PBEsol+DMFT run on MnAu2Ga (Fm-3m, #225), uniaxially strained by +2.4% along [110], zero transverse strain finished: long-time d-shell moment in the paramagnet (maximum over sites) = 3.836 Bohr magnetons, maximum instantaneous local moment of a d shell = 3.925 Bohr magnetons
PET-OMat-S (machine-learned potential) run on SrZn2Y (Fm-3m, #225) finished: longitudinal wave velocity of the polycrystalline aggregate = 3.910 km/s, transverse wave speed cT in a polycrystalline solid = 2.247 km/s, Debye temperature derived from elastic moduli = 251.5 K
SG4 run on Ru2PtIn (I4/mmm, #139) finished: formation energy = 0.12 eV per atom
GGA-PBEsol run on LiCuSc2Te4 (I-42m, #121) (remark: without LO-TO splitting) finished: maximum zone-center phonon frequency (no LO-TO splitting) = 303 cm^-1
r²SCAN run on BaSn2Ge2 (I4/mmm, #139) finished: cell volume per atom = 28.6 A^3/atom
GGA-PBEsol run on Zr8ZnCdGa2 (P422) finished: density of electronic states g(E) within roughly 0.4 eV on either side of the Fermi level = 1.091 states/eV per atom, arithmetic mean of the Voigt and Reuss shear moduli = 39.70 GPa, Hill-averaged Young's modulus = 106.3 GPa, ω_max(Γ) of the simulation cell = 270.7 cm^-1, mixing enthalpy with respect to I422 Zr4ZnGa and I422 Zr4CdGa = 0.061 meV atom⁻¹, ν_VRH = 0.339
PET-OMat-S (machine-learned potential) run on CeAgGe (P63mc, #186) finished: wavenumber of the lowest-lying optical phonon at the Brillouin zone centre (negative if imaginary) = 59.54 cm^-1
GGA-PBEsol run on FeRhNi (I4mm, #107) finished: unit cell dimension a = 2.591 Å, lattice parameter c = 10.55 Å, crystallographic density Dx = 10.19 g/cm^3, average nearest-neighbour interatomic distance = 2.498 Å
HSE06 run on Ga7P5Sb2 (R3m) finished: theoretical energy band gap = 0.53 eV
HSE06 run on Ti2B (R-3m, #166) (remark: without LO-TO splitting) finished: maximum zone-center phonon frequency (no LO-TO splitting) = 566 cm^-1
rVV10 run on AuAs (P4/nmm, #129), with the lattice vectors of InAs (remark: without LO-TO splitting) finished: maximum zone-center phonon frequency (no LO-TO splitting) = 145 cm^-1
WC run on SrCo2As2 (I4/mmm, #139) finished: theoretical energy band gap = 0.00 eV